First-principles data

Crystal & Space group & System & Functional & Result \\
\hline
C₂Ca₂Ni & P3̄m1 & (010) slab, film thickness 8.9 Å & HSE06 & vacuum work function 2.95 eV \\
PdPt₃W₂ & Pmm2 & neutral tungsten vacancy (V_W) (next to 4 Pd, 6 Pt and 2 W), calculated in a cell of 36 atoms & r2SCAN & density of states N(E) averaged over approximately E_F ± 0.4 eV 0.543 states/eV per atom \\
Ga₃PtSn₂Y₃ & P6̄2m & - & HSE06 & density of states N(E) averaged over approximately E_F ± 0.2 eV 0.369 states/eV per atom \\
Ag₂CuInO₈P₂ & C2/m & - & MACE-MPA-0 (machine-learned potential) & cell volume per atom 12.9 Å3/atom \\